| Formula | Symmetry | Functional | Modulus of rigidity [GPa] | Elastic modulus (E) [GPa] | Poisson coefficient | Crystallographic density Dx [g cm⁻³] | Bulk modulus [GPa] | Universal elastic anisotropy (AU) | experimental value |
|---|---|---|---|---|---|---|---|---|---|
| orthorhombic lanthanum iron zirconium nitride LaFeZr2N4 | Cmcm | r2SCAN | 107 | 273 | 0.27 | 6.97 | 197 | 0.07 | - |
| hexagonal scandium nickel arsenide Sc2NiAs2 | P6_3mc | r2SCAN | 64.2 | 161 | 0.26 | 5.66 | 109 | 0.10 | - |
| BeP2O6 | P21/c | r2SCAN | 42.8 | 99.7 | 0.17 | 2.65 | 40.1 | 1.9 | - |
| HfRh6As4 | P-6m2 | r2SCAN | 51.5 | 142 | 0.38 | 10.8 | 197 | 0.19 | - |
| ZrNb3C4 | R-3m | r2SCAN | 205 | 498 | 0.21 | 7.44 | 291 | 0.14 | - |
| Cr4Ga2CN | P-3m1 | r2SCAN | 105 | 254 | 0.21 | 6.66 | 143 | 0.09 | - |
| triclinic C16H20Cl2FeMnN6O2 | P-1 | r2SCAN+rVV10 | 8.4 | 21.5 | 0.27 | 1.83 | 15.2 | 0.87 | - |
| monoclinic C12H8Cl2N2Pb | C2/c | r2SCAN+rVV10 | 4.2 | 11.4 | 0.35 | 2.45 | 11.3 | 4.0 | - |
| K2PdBr4 | P4/mmm | r2SCAN+rVV10 | 8.7 | 21.9 | 0.26 | 3.67 | 14.9 | 0.42 | density 3.559 g/cm³ |
| monoclinic Ca2O6RhSb | P2_1/c | r2SCAN | 81.8 | 212 | 0.30 | 5.67 | 174 | 0.40 | - |
| tetragonal BGeLiS4 | I-4 | r2SCAN | 26.1 | 65.9 | 0.26 | 2.72 | 46.3 | 1.2 | - |
| monoclinic La2Co2Zn3 intermetallic | C2/m | r2SCAN | 25.5 | 67.8 | 0.33 | 7.33 | 64.9 | 1.2 | - |